Calculated properties

Calculations on one impact of a neutral 25 eV He atom on H-passivated 2×1 Si(100) surface with each dimer atom capped by a single H (normal incidence, aimed 0.1 Å from the highest Si atom, on a line passing 0.58 Å from an H 1.4 Å above the top and 0.10 Å from an Si at the top, slab at 0 K) with RPBE on r2SCAN geometries (remark: not checked against measurements; a longer run might end differently; one trajectory, not a mean) yield an E$_{final}$ − E$_{initial}$ (relaxed slab + outgoing species at rest vs. untouched slab + free projectile) of 3.42 eV.

With r2SCAN+rVV10 on r2SCAN geometries, we obtain for one impact of a neutral 25 eV He atom on adsorbate-free monoclinic HfO$_2$($\bar{1}$11) (impacting along the normal, with in-plane distances of 0.80 Å from O (1.2 Å below the surface top) and 1.59 Å from Hf (1.2 Å below the surface top), at 0 K) (remark: not checked against measurements; one trajectory, not a mean) a lasting ΔE: relaxed slab with He and whatever it lost, at rest, minus pristine slab and free He of 1.07 eV.